DFT results

PBEsol ΔSCF on r²SCAN+rVV10 geometries gives a surface Zr atom (bonded to 5 O, and to F of the adsorbate; 1.0 Å below the adsorbate-free surface's top heavy atom) beside reacted NF3 (split into NO (with O from the slab, with no bond to the surface) and 3 × F (on Zr)) on bare, unpassivated (-111) surface of the monoclinic polymorph of ZrO2 (θ = 0.75 nm⁻²) (remark: its lab check passed, but had no case like this; other products may be lower; less sure for a transition metal in a compound) a Zr 3d5/2 CLS relative to the substrate component of 0.36 eV.